| Crystal | Space group | System | measured | Method | Result |
|---|---|---|---|---|---|
| Ba2TiO4 | P21/c | - | - | PBEsol+U | computed widest band gap in the vicinity of the Fermi level 4.152 eV; computed occupied-unoccupied gap 4.152 eV |
| GaAl₂N₃ (100) surface | C2/m, No. 12 | 18.5 Å film | - | DFT-HSE06 | average nearest-neighbor distance 2.022 Å; height difference between the highest and lowest nuclei in the film 16.39 Å; minimum interatomic distance 1.977 Å |
| Rb₂ThSnS₄ | P2/m, No. 10 | neutral S vacancy (VS) (next to 1 Sn and 2 Th), 32-atom cell | - | DFT-HSE06 | average outward displacement of the defect's nearest neighbors -0.165 Å; largest displacement of a host atom 0.787 Å |
| Ti₂In₅ | P4/mbm, No. 127 | Nb substitutional on In (NbIn) (site 2 of 2), 10% Nb | - | r2SCAN+SOC | DOS within ~0.4 eV of EF 0.715 states/eV per atom |
| Ti₂VIr | Fm3̄m, No. 225 | - | - | LAK | net magnetic moment μ 0.49 μB per atom |
| MgP₄ | P2₁/c, No. 14 | - | - | DFT-r2SCAN | heat of formation -0.40 eV atom⁻¹ |
| TiO₂(B) | C2/m, No. 12 | Zr substitutional on Ti (ZrTi) (6-fold site), 1 in 12 | TiO2 (TiO2 (B), C2/m): band gap 3.0 eV (n-type) | r2SCAN0 | computed widest band gap in the vicinity of the Fermi level 5.631 eV; computed occupied-unoccupied gap 5.631 eV |
| Sn₂Si₅ | C2/m, No. 12 | - | - | HISS | computed band gap Eg 0.89 eV |
| RbBS₃ (001) surface | P2₁/c, No. 14 | 11.2 Å film | - | r2SCAN+D3(BJ) | surface energy per unit area 0.47 J m⁻² |
| Ru2NiAl2 | I4mm | - | - | HSE12 | computed band gap Eg 0.00 eV |
| Ca₄PdN₂ | Cmcm, No. 63 | - | - | r2SCAN+D3(BJ)-ATM | heat of formation -0.86 eV atom⁻¹ |
| Ga₃Al₂AsP₃Sb | C2, No. 5 | - | - | MACE-MPA-0+D3(BJ) (machine-learned potential) | isotropic aggregate VP 5.640 km/s; isotropic aggregate VS 3.006 km/s; Debye temperature ΘD from the average sound velocity 355.7 K |